Simulation summary

Within rev-vdW-DF2, Ge3Nb4SiW2 (Amm2, orthorhombic) is found to have a near-Fermi-level density of states (DOS, window half-width ≈ 0.4 eV) of 0.604 states/eV per atom.

Cu substituting for Al in Co2AlSi2 (P-3m1) (1 in 6) was studied in v2-sregTM, where its near-Fermi-level density of states (DOS, window half-width ≈ 0.4 eV) equals 0.391 states/eV per atom.

Within LDA, a neutral silicon antisite on the nickel site in Ni2PSiY (I4mm, tetragonal) (25 atoms per supercell) is found to have a near-Fermi-level density of states (DOS, window half-width ≈ 0.4 eV) of 0.362 states/eV per atom.

A neutral nickel antisite on the gold site in Au2Ni7 (P-31m, trigonal) (27 atoms per supercell) was studied in LDA, where its near-Fermi-level density of states (DOS, window half-width ≈ 0.4 eV) equals 1.637 states/eV per atom, its spin polarisation of the electronic states near the Fermi level equals -59.52 %, its total spin moment per cell equals 12.87 μ_B and its largest atomic spin magnetic moment equals 0.648 μ_B.

As substituting for Al in Ta2AlC MAX phase (P63/mmc) (1 in 8) was studied in r²SCAN, where its near-Fermi-level density of states (DOS, window half-width ≈ 0.4 eV) equals 0.357 states/eV per atom.

Within HSE06, AgMg3Rh (Cmcm, orthorhombic) is found to have a near-Fermi-level density of states (DOS, window half-width ≈ 0.4 eV) of 0.324 states/eV per atom.

O6PtRa2Sc (Fm-3m, cubic) was studied in r²SCAN, where its near-Fermi-level density of states (DOS, window half-width ≈ 0.4 eV) equals 0.557 states/eV per atom.

Ca5GaGe2 (I4/mcm) was studied in SCAN (remark: doubtful: the average over energy may be far from the value at the Fermi level itself, and can even change the other way), where its near-Fermi-level density of states (DOS, window half-width ≈ 0.4 eV) equals 0.595 states/eV per atom.

Within r²SCAN, BaYAgIn (Imm2) is found to have a near-Fermi-level density of states (DOS, window half-width ≈ 0.4 eV) of 0.653 states/eV per atom.

Gold substituting for palladium in PdSn5 (Fmmm, orthorhombic) (1 of 4 replaced) was studied in r²SCAN, where its near-Fermi-level density of states (DOS, window half-width ≈ 0.4 eV) equals 0.430 states/eV per atom.

A neutral Cu vacancy in Ba2IrCu (R3m) (28-atom cell) was studied in r²SCAN, where its near-Fermi-level density of states (DOS, window half-width ≈ 0.4 eV) equals 0.642 states/eV per atom.

Within LDA, Ge2Y (Fddd, orthorhombic) is found to have a near-Fermi-level density of states (DOS, window half-width ≈ 0.4 eV) of 0.359 states/eV per atom.

The neutral rhodium vacancy in PtRhSr6 (P-31c, trigonal) (32 atoms per supercell) was studied in r2SCAN+SOC, where its near-Fermi-level density of states (DOS, window half-width ≈ 0.4 eV) equals 0.655 states/eV per atom.

Within PBEsol, aluminum substituting for gallium in C3Ga2Zr5 (C2/m, monoclinic) (1 of 6 replaced) (remark: doubtful: it relaxed to a cell whose proportions differ from the given one's by over 8%) is found to have a near-Fermi-level density of states (DOS, window half-width ≈ 0.4 eV) of 0.347 states/eV per atom.

The neutral silicon vacancy (site 1 of 3) in GeRu6Si5 (Pmmm, orthorhombic) (24 atoms per supercell) was studied in r²SCAN, where its near-Fermi-level density of states (DOS, window half-width ≈ 0.4 eV) equals 0.323 states/eV per atom.

AuCTi3 (Pm-3m, cubic) was studied in OFR2, where its near-Fermi-level density of states (DOS, window half-width ≈ 0.4 eV) equals 0.641 states/eV per atom.

Within TASK, Pd5SiTi (P4/mmm, tetragonal) is found to have a near-Fermi-level density of states (DOS, window half-width ≈ 0.4 eV) of 0.520 states/eV per atom.

Within r2SCAN+SOC, Pd3Sb2S2 (I213) is found to have a near-Fermi-level density of states (DOS, window half-width ≈ 0.4 eV) of 0.277 states/eV per atom.

Within PBEsol, cadmium substituting for antimony in AlSb4SnZr10 (I422, tetragonal) (with 12.5% cadmium) is found to have a near-Fermi-level density of states (DOS, window half-width ≈ 0.4 eV) of 0.781 states/eV per atom.

Gold substituting for iridium (site 1 of 2) in Ir2Ru3 (P-6m2, hexagonal) (with 6.25% gold) was studied in r²SCAN, where its near-Fermi-level density of states (DOS, window half-width ≈ 0.4 eV) equals 0.884 states/eV per atom.

Within HSE06, the neutral germanium vacancy (5-fold site) in Ge3Mg4Sr (P4/mmm, tetragonal) (32 atoms per supercell) (remark: doubtful: the average over energy may be far from the value at the Fermi level itself, and can even change the other way) is found to have a near-Fermi-level density of states (DOS, window half-width ≈ 0.4 eV) of 0.122 states/eV per atom.

Within rVV10, antimony substituting for tantalum in S2Ta (R-3m, rhombohedral) (1 of 8 replaced) is found to have a near-Fermi-level density of states (DOS, window half-width ≈ 0.4 eV) of 0.438 states/eV per atom.

Within PBEsol, nickel substituting for cobalt (next to 4 Al, 4 Co and 4 Ta) in Al3Co3NbTa (P4mm, tetragonal) (1 of 12 replaced) is found to have a near-Fermi-level density of states (DOS, window half-width ≈ 0.4 eV) of 0.841 states/eV per atom, a spin polarisation of the electronic states near the Fermi level of 0.93 %, a total spin moment per cell of 2.357 μ_B and a largest atomic spin magnetic moment of 0.352 μ_B.

Cu substituting for Au (site 2 of 2) in Au (C2/m) (1 in 27) was studied in HSE06 (remark: doubtful), where its near-Fermi-level density of states (DOS, window half-width ≈ 0.4 eV) equals 0.203 states/eV per atom.